{"formula": "ZrHfSnSe6", "sg": "P3m1", "xc": "rev-vdW-DF2", "elastic constant C33 [GPa]": 36.27, "elastic constant C44 [GPa]": 9.71, "Poisson's ratio (Hill average)": 0.235}